1. polar orthorhombic (Pca21) ZrO2 with Sc on 3.12% of the cation sites and V on 3.12% of the cation sites, stress-free, one quasi-random Zr30ScVO64 cell: HSE06 hybrid DFT mean static dielectric constant at fixed strain 27.0, static dielectric constant along the long a axis at fixed strain 22.1, constant-strain static dielectric constant, b-axis component 29.3, static dielectric constant parallel to the polarization axis c at constant strain 29.5
2. Pca2₁ Hf₀.₅Zr₀.₅O₂ with 12.5% Cr on cation sites, compensated by vacancies on 3.12% of O sites, zero external stress, random alloy modelled by one Hf₁₄Zr₁₄Cr₄O₆₂ SQS: r2SCAN+rVV10 mean static dielectric constant at fixed strain 22.8, static dielectric constant along the long a axis at fixed strain 19.4, constant-strain static dielectric constant, b-axis component 23.2, static dielectric constant parallel to the polarization axis c at constant strain 25.6